| Formula | Case | Theory | Remark | Excess stress per face along the cell's 7.13 Å edge (positive if tensile) [N/m] | Excess stress per face perpendicular to the cell's 7.13 Å edge (positive if tensile) [N/m] | Magnitude of the shear excess stress per face along the cell's 7.13 Å edge [N/m] |
|---|---|---|---|---|---|---|
| freestanding (111)-oriented film of R3-phase HfO2 (5 cation layers thick) | 5.1 × 5.1 × 5.1 Å cell setting, bare surfaces identified by the as-cleaved polarization direction | r2SCAN+rVV10 | not checked against measurements; the film left that phase as it relaxed, and what it became depends on the search | 2.26 | -1.12 | 0.04 |